Ba$_3$Mg$_2$Cu$_2$As$_4$ (P-3m1, No. 164) by evGW@r2SCAN => theoretical lowest direct band-gap energy E$_{dir}$ 1.159 eV